Simulation summary

| Compound | Symmetry | System | Method | Result | experimental value |
|---|---|---|---|---|---|
| cinnabar (HgS) | P3121 | - | HSEsol | calculated band gap 2.33 eV | band gap 2.07 eV (red) |
| BiInO3 | Pna21 | - | HSE06 hybrid DFT | calculated band gap 4.18 eV | - |
| Al2LaPtSi | I4mm | - | DFT (PBE) | volume 19.7 Å³ per atom | - |
| Eu3SnO | Pm-3m | - | r2SCAN meta-GGA | energy of formation -1.74 eV per atom | - |
| IrScZn2 | F-43m | - | DFT (PBE) | energy of formation -0.43 eV per atom | - |
| Au2BaO4 | I41/a | - | r2SCAN meta-GGA | density 9.19 g/cm³; energy above competing phases -230 meV/atom; cohesive energy 4.11 eV/atom | - |
| Cs2CoO3 | Cmce | - | r²SCAN+U | density 4.76 g/cm³; energy above competing phases -18 meV/atom | - |
| K2BaPo2 | P-3m1 | temperature: 300 | Boltzmann equation in PET-MAD, on a structure that the potential relaxed and DFT didn't | share of the lattice thermal conductivity that is tunnelling between modes at 300 K by the Boltzmann equation in a learned potential 4 %; share of the heat-carrying phonons' scattering that is by four-phonon collisions at 300 K by the Boltzmann equation in a learned potential 10 %; free path beyond which half of the heat is carried at 300 K by the Boltzmann equation in a learned potential 17.9 nm | - |
| ordered Rb0.75K1.25S | P-43m | - | r2SCAN meta-GGA | volume 35.9 Å³ per atom | - |
| InPt2Zr | Fm-3m | - | DFT (PBE) | volume 18.4 Å³ per atom | - |
| Cr2O4Sr | Fd-3m | - | r2SCAN meta-GGA | density 4.86 g/cm³; cohesive energy 5.41 eV/atom | - |
| Fe2O9W2 | I4/m | - | r²SCAN+U | density 3.61 g/cm³; energy above competing phases 101 meV/atom | - |